Computed values

Q: What does r2SCAN give for Pt$_3$Se$_2$ [R32]?
A: The Drude plasma frequency is 3.47 eV, the root-mean-square Fermi velocity is 4.42 ×10⁵ m/s, the figure of merit ρ$_{0λ}$ is 20.4 ×10⁻¹⁶ Ω m², the min. plasma freq. is 3.29 eV, the ω$_p$,max is 3.81 eV and the ρλ product along the best axis is 17.3 ×10⁻¹⁶ Ω m².

Task: estimate the HSE06 result for HgSnBi2 [R-3m].
Answer: calculated bandgap energy 0.00 eV

Q: What does r2SCAN give for FePt$_{12}$Cu$_3$ [P4/mmm]?
A: The product of resistivity and electron mean free path along the least favourable axis is 10.9 ×10⁻¹⁶ Ω m² and the spin polarization of the current is 23 %.

Task: estimate the r²SCAN+rVV10 result for Sn$_4$Te$_2$SeS [P2/m].
Answer: minimum Sn–S interatomic distance 2.94 Å, minimum Sn–Se interatomic distance 2.99 Å and minimum Sn–Te interatomic distance 3.12 Å

Q: What does r²SCAN+rVV10 give for NaLiHfTe$_3$ [P2$_1$/m]?
A: The Bader volume averaged over Na sites is 10.8 Å³, the Bader volume averaged over Li sites is 3.7 Å³, the Bader volume averaged over Hf sites is 15.2 Å³ and the Bader volume averaged over Te sites is 46.1 Å³.

Task: estimate the r²SCAN+rVV10 result for Mg3Ga2Se6 [R3].
Answer: bulk modulus B$_0$ 37 GPa

Task: estimate the r2SCAN result for MgRuGa$_2$ [Cmcm].
Answer: average Bader charge of Mg 1.58 e, average Bader charge of Ru -1.41 e and average Bader charge of Ga -0.09 e

Q: What does r2SCAN give for Fe$_{13}$Ga$_3$ [Amm2]?
A: The C11 is 294 GPa, the C12 is 146 GPa, the C13 is 25.4 GPa, the C22 is 199 GPa, the C23 is 143 GPa and the C33 is 279 GPa.

Task: estimate the r2SCAN result for Ir$_2$In$_5$ [C2/c] (remark: metallic, and in good metals electrons carry most of the heat).
Answer: Pugh's ratio B/G 2.64, speed of sound (longitudinal) 3.77 km s⁻¹, transverse speed of sound 1.89 km s⁻¹, average sound speed v$_{avg}$ 2.12 km s⁻¹, Debye temperature (Θ$_D$) 230 K and minimum lattice thermal conductivity 0.56 W/(m·K)

Q: What does r²SCAN+U give for MnCrF4 [P21/c]?
A: The minimum Cr–F interatomic distance is 1.96 Å and the minimum Mn–F interatomic distance is 2.07 Å.

Task: estimate the r2SCAN result for Sr$_2$TiTaO$_6$ [P4/mmm].
Answer: average titanium spin moment with its induced spin polarisation included 0.64 μ_B

Q: What does r2SCAN give for YAuSnS$_3$ [Pnma]?
A: The E$_{form}$ is -1.16 eV atom⁻¹.

Task: estimate the r2SCAN result for HfMnRuIr [F$\bar{4}$3m].
Answer: Mn-projected spin moment magnitude from a calculation with spin-orbit coupling 3.89 μ_B, Ru-projected spin moment magnitude from a calculation with spin-orbit coupling 0.28 μ_B, Ir-projected spin moment magnitude from a calculation with spin-orbit coupling 0.23 μ_B and spin contribution to the total magnetic moment with SOC 4.25 μB per formula unit

Q: What does r2SCAN give for TlPt(SO$_4$)$_2$ [C2/m]?
A: The Tl 6s orbital occupancy per atom is 2.0, the Tl 6s-band center vs. VBM (occupied states) is -2.66 eV, the Tl 6p orbital occupancy per atom is 0.4, the Tl 6p-band center vs. VBM (occupied states) is -4.50 eV, the Pt 5d orbital occupancy per atom is 8.0 and the Pt 5d-band center vs. VBM (occupied states) is -2.67 eV.

Q: What does r2SCAN give for CaRh$_4$Ga$_6$ [P$\bar{6}$m2]?
A: The minimum Rh–Ga interatomic distance is 2.53 Å and the minimum Ca–Ga interatomic distance is 3.10 Å.

Task: estimate the r²SCAN+U result for La₃CeCu₂O₈ [P4mm, No. 99].
Answer: Drude plasma frequency 2.56 eV, root-mean-square Fermi velocity 3.59 ×10⁵ m/s, figure of merit ρ$_{0λ}$ 40.8 ×10⁻¹⁶ Ω m², min. plasma freq. 0.04 eV, ω$_p$,max 3.13 eV and ρλ product along the best axis 27.2 ×10⁻¹⁶ Ω m²